[r2SCAN+rVV10] RbBiZnTe₃ (Cmcm): crystal density = 5.96 g/cm^3, energy above the lowest-energy combination of other phases = 6 meV atom⁻¹, E_coh = 2.75 eV/atom
[r2SCAN+rVV10 with independent particles and HSE06's gap] KAlO₂ (P4₁2₁2), gap: HSE06, wavelength: 589, thickness: 500: spread of the absorption onset energy E_onset between polarisations = 0.12 eV, α at λ = 589 nm = 0.00 per μm, electronic contribution to the relative permittivity at the independent-particle level = 2.51, reciprocal dispersive power = 62.3
[r2SCAN+rVV10] Ba₂CuS₂Cl₂ (I4/mmm): enthalpy of formation = -2.1 eV/atom
[HSE] LiBiSe₂ (R3̄m): V/N = 24 A^3/atom
[r²SCAN] CaMg₃SiN₄ (I4₁/a): calculated Kane energy E_P of the lowest direct interband transition = 0.00 eV
[a learned potential, which relaxed it where DFT didn't] Rh₂S₃ (R3̄c): MLIP-optimized volume = 15.93 A^3/atom, MLIP formation energy of the MLIP-relaxed structure = -0.579 eV/atom, energy above the hull after geometry optimization with a machine-learning force field alone = 15 meV atom⁻¹
[r2SCAN, of the electrons alone, at long wavelengths] LaCuGeTe₃ (Cmcm): birefringence δ = 0.239, RI = 3.992
[rev-vdW-DF2] beta-PbO: crystal density = 9.33 g/cm^3, energy above the lowest-energy combination of other phases = -188 meV atom⁻¹; vs expt.: density 9.642 g/cm³ (orthorhombic)
[r²SCAN] LiMgBe₄ (F4̄3m): V/N = 11 A^3/atom
[a learned potential, on a structure that the potential relaxed and DFT didn't] SrIn₈ (I4/mmm): MLIP-relaxed volume (no DFT relaxation) = 27.24 A^3/atom, ΔE_f with both energy and relaxation from an ML potential instead of DFT = -0.136 eV/atom, machine-learned force field energy above the hull of competing phases (MLFF-optimised geometry, not optimised by DFT) = 54 meV atom⁻¹
[r2SCAN+rVV10] KSn₃As₃ (Pnma): crystal density = 5.08 g/cm^3, energy above the lowest-energy combination of other phases = -30 meV atom⁻¹, E_coh = 3.25 eV/atom
[r2SCAN+rVV10] LiSCN (Pnma): crystal density = 1.85 g/cm^3, energy above the lowest-energy combination of other phases = 118 meV atom⁻¹, E_coh = 4.76 eV/atom
[r2SCAN+rVV10] SmSI (Pmmn) (remark: 4f moments left out): magnetic moment per atom = 0.0 Bohr magnetons per atom
[r²SCAN] Sc(H2PO2)3 (R-3): enthalpy of formation = -1.6 eV/atom
[HSE] Be₄WO₇ (F4̄3m): V/N = 9 A^3/atom
[r²SCAN] Cs₂SrP₂O₇ (C2/c): crystal density = 4.20 g/cm^3, energy above the lowest-energy combination of other phases = -24 meV atom⁻¹, E_coh = 5.21 eV/atom
[r²SCAN] CaPdIn2 (Cmcm): flat-surface solar absorptance = 39 %, localised surface plasmon Q factor (−ε_1/ε_2) for 633 nm light = 0.23, R(633 nm) = 54 %, visible light transmittance of a film 10 nm thick = 28 %, absolute reflectance anisotropy between polarizations at 633 nm = 10 points, average interband ε_2 from 800 to 2500 nm = 27.7
[phonons alone in r2SCAN, at 300 K] Cu3Au-type TaIr₃: electronic mean free path ℓ at T = 300 K calculated with r²SCAN = 21.5 nm
[r²SCAN] LaMgCuP2 (P3m1): V/N = 21 A^3/atom
[r²SCAN] WMoC₂ (P6̄m2): V/N = 10 A^3/atom
[r2SCAN+rVV10] NH₄SiH₂Cl (P1̄): enthalpy of formation = -0.4 eV/atom
[r2SCAN, averaged at 300 K] Pb₂YTaO₆ (Fm3̄m): average effective mass of holes = 1.90 m₀
[Boltzmann equation in PET-MAD, on a structure that the potential relaxed and DFT didn't] BaSc₂S₄ (P2/m), temperature: 300: off-diagonal share of the lattice thermal conductivity at 300 K in an MLIP-based BTE calculation = 4 %, proportion of heat-carrying phonon scattering due to 4-phonon interactions at 300 K (Peierls-Boltzmann equation, machine-learning force field) = 5 %, Λ_50 at 300 K (phonon BTE, MLIP) = 14.7 nm
[r²SCAN] KLiO (Cmce): energy above the lowest-energy combination of other phases = 8 meV atom⁻¹
[r²SCAN] CdAl₂SnP₄ (I4̄2m): V/N = 23 A^3/atom
[r2SCAN+rVV10] Ge₂SeBr₂ (Pmn2₁): enthalpy of formation = -0.4 eV/atom
[HSE] LiSiON (Pnma): calculated smallest valence-to-conduction band separation at the same k-point = 6.79 eV
[r²SCAN] MgIn3 (Pm-3m): enthalpy of formation = -0.1 eV/atom
[r2SCAN+rVV10] Bi₂Se₃ (Immm): crystal density = 7.14 g/cm^3, energy above the lowest-energy combination of other phases = 77 meV atom⁻¹, E_coh = 3.00 eV/atom; vs expt.: Bi2Se3 (R-3m): density 7500 kg/m³, or 7.5 g/cm³, cohesive energy 2.62 eV per atom (heats of formation)
[r2SCAN+rVV10] KAgCrO₄ (P6₃): V/N = 17 A^3/atom
[a learned potential, harmonic, on a structure that the potential relaxed and DFT didn't] ScNb₂As (Cmcm): MLIP-predicted lowest ω_opt(Γ) (< 0 if imaginary) = 79 cm^-1, ω_max(Γ) (MLIP, no LO-TO splitting) = 267 cm^-1, lowest cell-doubling zone-boundary phonon frequency (MLIP, imaginary modes shown as negative) = 43 cm^-1, most negative phonon frequency (MLIP, 0 if no imaginary modes) = 0 cm^-1, upper limit of the phonon spectrum predicted by an ML potential = 267 cm^-1, average phonon frequency from a machine-learning interatomic potential = 187 cm^-1
[a calculation of effective masses (r2SCAN on HSE06's structure, without spin-orbit coupling)] CsCu2I3 (Cmcm): m_h* along the lightest direction = 4.70 m₀, hole effective mass in the heaviest direction = 15.56 m₀, energy separation to the next band at the valence band maximum = 0.08 eV, minimum interband spacing to the next-higher band over near-edge electron states = 0.62 eV, minimum splitting between the top two valence bands near the VBM = 0.01 eV, average effective mass of the heavier carrier (r2SCAN) = 7.96 m₀